formula & system & functional & remark & result \\
\hline
α-quartz silicon(IV) oxide & pair made of a C substitutional on O and a Mg substitutional on Si & DFT-HSE06 & C_O–Mg_Si(-3) may not be converged & total magnetization for charge state q = -3 1 μ_B \\
baddeleyite (zirconium(IV) oxide) & pair made of a Sr substitutional on Zr and a H interstitial defect & DFT-HSE06 & - & total magnetization for charge state q = -1 0 μ_B; total magnetization for charge state q = -3 0 μ_B \\